| formula | space group | theory | crystal density [g/cm³] | E_compound − E_competing phases [meV/atom] | cohesive energy of the solid [eV atom⁻¹] | measured |
|---|---|---|---|---|---|---|
| SnB4O7 | Pmn21 | r²SCAN | 4.44 | -1 | 6.36 | density = 4.44 g/cm³ (β, calculated from X-ray cell) |